First-principles data

formula & system & theory & internuclear distance of the scissile Si–Ge bond to the leaving group [angstrom] & absolute value of the imaginary frequency [cm^-1] \\
\hline
TS2 for aqueous Si–Ge hydrolysis of Si(GeH$_3$)(OH)$_2$-GeH$_3$ (SiGe cluster model) by H2O & 2 further explicit waters, in pure water, associative path; at this point: Si-Ge breaks & B3LYP-D4/C-PCM & 3.338 & 117 \\